Computed values

r²SCAN+rVV10 predicts that OsGa2 (001) (space group Fddd) has an E_surf of 2.3 J/m².

DFT (PBEsol) gives ZrGeSi (010) (space group Cmcm) an E_surf of 1.9 J/m².